α-cristobalite SiO2(101) with 4.9 single silanols per nm², reaction O-TaCl4* + SiH4 → O-TaHCl3* + SiH3Cl (ligand swap with a co-reactant; following O-H* + TaCl5 → O-TaCl4* + HCl; the grafted Ta is bonded to one O and one OH of the surface), 1.63 nm² cell | r²SCAN+rVV10 | Ta-H distance at the transition state (a bond that the reaction forms) 1.87 Å | Si-Cl distance at the transition state (a bond that the reaction forms) 2.39 Å | H-Si distance at the transition state (a bond that the reaction breaks) 1.69 Å | Ta-Cl distance at the transition state (a bond that the reaction breaks) 2.53 Å | lower bound on the transition state's imaginary frequency 256 cm-1